crystal; symmetry; case; functional; cell volume per atom [Å³/atom]
magnesium zinc oxide MgZnO2; Pmc21; -; GGA-PBE; 12
cadmium mercury zinc sulfide CdHgZn2S4; P3m1; P3m1 ordering, 40% unlike pairs; GGA-PBEsol; 22
strontium titanium tin oxide Sr2TiSnO6; P4/mmm; -; rigid-ion Morse (force field); 13
TiMn5O8; C2/m; -; PBE+U; 12